First-principles data

Compound & Case & Functional & Remark & Net s spin on the atom (in its PAW sphere) [electrons] & Net p spin on the atom (in its PAW sphere) [electrons] & Net d spin on the atom (in its PAW sphere) [electrons] \\
\hline
melt-quenched amorphous InGaZnO4 (quench rate 270 K/ps) & In atom (neighbours O at 2.03, 2.03, 2.09 and 2.41 Å; nearest metal In at 2.83 Å; 3.02 Å from the defect) at an O vacancy holding one H (charge 0; as H on metal; the missing O was bonded to 1 In, 1 Ga and 1 Zn; nearest metals Zn at 1.4 Å, Ga at 2.0 Å, In at 3.0 Å, In at 3.2 Å and Ga at 3.3 Å) & HSE06 on r²SCAN geometries & a learned potential made the glass; it may ionize in a larger cell; this form is never the stable one in HSE06 & 0.050 & 0.044 & 0.014 \\